DFT results

Formula	System	Functional	Remark	Local moment on the C atom (charge +1, in its PAW sphere) [μB]
α-diarsenic tritelluride	interstitial carbon (C$_{i}$)	r2SCAN+rVV10	the spin is unsure; a lower state may be missing; this charge state isn't settled	0.21